Computed values

vdW-DF2 run on LaBi3 (Pm-3m) finished: density of states within about 0.2 eV of the Fermi level = 0.661 states/eV per atom, mean Fermi velocity = 6.923 10⁵ m/s
PBE+SOC run on PtPdGeSi (No. 31) finished: density of states within about 0.2 eV of the Fermi level = 0.260 states/eV per atom
WC run on bcc In(1 1 1) surface, 5.5 Å film (remark: doubtful) finished: density of states within about 0.2 eV of the Fermi level = 0.554 states/eV per atom
r2SCAN run on MoRuGe2(1 0 0) surface (No. 4), 4.9 Å film (remark: doubtful) finished: density of states within about 0.2 eV of the Fermi level = 0.284 states/eV per atom
RPBE run on NbWS4 (No. 8), freestanding sheet, 2 layers finished: density of states within about 0.2 eV of the Fermi level = 0.450 states/eV per atom
PBE run on Ru (Fm-3m), (111) surface, 8.7 Å film finished: density of states within about 0.2 eV of the Fermi level = 1.717 states/eV per atom
PBEsol run on PtNiAl2 (No. 31) finished: density of states within about 0.2 eV of the Fermi level = 0.351 states/eV per atom
PBE run on Fe3Co (Cmmm), (010) surface, 7.9 Å film finished: density of states within about 0.2 eV of the Fermi level = 0.965 states/eV per atom, spin polarisation near the Fermi level = -32.74 %, largest spin moment on one atom = 2.635 μB
vdW-DF2 run on TiGeSi (No. 15) finished: density of states within about 0.2 eV of the Fermi level = 0.366 states/eV per atom
LDA run on ordered Zr0.5Hf0.5C(10-10) surface (No. 166), 4.7 Å film finished: density of states within about 0.2 eV of the Fermi level = 0.905 states/eV per atom
PBEsol run on BaPb (No. 63) finished: density of states within about 0.2 eV of the Fermi level = 0.430 states/eV per atom
LDA run on WCTe (No. 36), freestanding sheet, 1 layer finished: density of states within about 0.2 eV of the Fermi level = 0.448 states/eV per atom
LDA run on orthorhombic FeB4(0 1 0) surface, 5.3 Å film (remark: doubtful) finished: density of states within about 0.2 eV of the Fermi level = 0.469 states/eV per atom
PBEsol run on CoFe (Pm-3m), (110) surface, 8.0 Å film finished: density of states within about 0.2 eV of the Fermi level = 0.706 states/eV per atom, spin polarisation near the Fermi level = -55.65 %, largest spin moment on one atom = 2.826 μB
PBE run on FeNiB2(1 0 0) surface (No. 119), 5.9 Å film finished: density of states within about 0.2 eV of the Fermi level = 0.571 states/eV per atom, spin polarisation near the Fermi level = -27.00 %, largest spin moment on one atom = 1.703 μB
r2SCAN+SOC run on TaWN2 (P-6m2), (11-20) surface, 7.3 Å film finished: density of states within about 0.2 eV of the Fermi level = 0.442 states/eV per atom